cubic perovskite KMgBr3 / G₀W₀@r2SCAN / computed excess of the least direct gap over the band gap by G0W0, before the exciton: 0.47 eV
CsLi2BS3 (space group Pnma) / G₀W₀@r2SCAN / computed excess of the least direct gap over the band gap by G0W0, before the exciton: 0.09 eV
TlLaSe2 (space group R-3m, No. 166) / G₀W₀@r2SCAN / computed excess of the least direct gap over the band gap by G0W0, before the exciton: 0.54 eV
Ca2SnCl6 (space group R-3, No. 148) / G₀W₀@r2SCAN / computed excess of the least direct gap over the band gap by G0W0, before the exciton: 0.00 eV
K2HfS3 (space group C2/c, No. 15) / G₀W₀@r2SCAN / computed excess of the least direct gap over the band gap by G0W0, before the exciton: 0.10 eV
AlBO3 (space group C2/c, No. 15) / G₀W₀@r2SCAN / computed excess of the least direct gap over the band gap by G0W0, before the exciton: 0.26 eV
CdSnSeBr2 (space group Cmcm) / G₀W₀@r2SCAN / computed excess of the least direct gap over the band gap by G0W0, before the exciton: 0.12 eV
LuB3O6 (space group Pca2_1, No. 29) / G₀W₀@r2SCAN / computed excess of the least direct gap over the band gap by G0W0, before the exciton: 0.17 eV
Na3PSe4 (space group P-42_1c, No. 114) / G₀W₀@r2SCAN / computed excess of the least direct gap over the band gap by G0W0, before the exciton: 0.00 eV
alpha-B2O3 / G₀W₀@r2SCAN / computed excess of the least direct gap over the band gap by G0W0, before the exciton: 0.26 eV
Cs2GaAlH4 (space group Pmma, No. 51) / G₀W₀@r2SCAN / computed excess of the least direct gap over the band gap by G0W0, before the exciton: 0.00 eV
Li4SrP2 (space group R-3m, No. 166) / G₀W₀@r2SCAN / computed excess of the least direct gap over the band gap by G0W0, before the exciton: 0.81 eV